Computed values

We ran r2SCAN+rVV10 on the ligand transfer F* + Si(CH3)3(NMe2) → NMe2* + SiF(CH3)3, which hands NMe2 to a top Si atom (originally bonded to 3 N and 1 F) on β-Si3N4(0001) with F and NH coverages of 6.0 and 6.0 nm⁻², respectively (lateral cell area of 1.50 nm²) (remark: not checked against measurements) and found that its adsorption energy before reaction (negative if bound) is -0.52 eV, its reaction energy (from the separated reactants to the separated products) is -0.13 eV, its reaction energy (from the separated reactants to the adsorbed products, before desorption) is -0.66 eV and its desorption energy of the gaseous product is 0.53 eV.
We ran r2SCAN+rVV10 on the reaction Si3H8(g) → SiH(SiH3)2* + H* (dissociative adsorption) at the two atoms of one dimer (bare Ge and bare Ge) on otherwise Cl-saturated Ge(001)(2×1) (2.56 nm² slab cell) (remark: not checked against measurements) and found that its adsorption energy before reaction (negative if bound) is -0.90 eV and its reaction energy (from the separated reactants to the product) is -1.89 eV.
When the reaction O-H* + In(acac)3 → O-In(acac)2* + Hacac (first ligand exchange) on (101) face of α-cristobalite (SiO2) bearing 4.9 single silanols (≡Si–OH) per square nanometre (periodic cell with a 1.63 nm² cross section) is calculated with HSE06-D3(BJ)//r2SCAN+rVV10 (remark: not checked against measurements), the adsorption energy before reaction (negative if bound) is -1.58 eV, the reaction energy (from the separated reactants to the separated products) is -0.68 eV, the reaction energy (from the separated reactants to the separated products, at the best site found) is -0.94 eV, the reaction energy (from the separated reactants to the adsorbed products, before desorption) is -1.50 eV and the desorption energy of the gaseous product is 0.82 eV.
We ran HSE06-D3(BJ)//r2SCAN+rVV10 on the reaction AlMe2Cl → AlMeCl* + Me* (dissociative adsorption) on clean Si(100) with a buckled-dimer p(2×2) reconstruction (periodic cell with a 1.18 nm² cross section) (remark: not checked against measurements) and found that its adsorption energy before reaction (negative if bound) is -2.12 eV, its reaction energy (from the separated reactants to the product) is -2.67 eV and its reaction energy (from the separated reactants to the product, at the best site found) is -2.93 eV.